ordered Ta0.2Nb0.8Ru (P2/m) (+1.6% uniaxial strain parallel to [001]) was studied in DFT-PBEsol, where its volume per atom equals 15.5 Å^3/atom.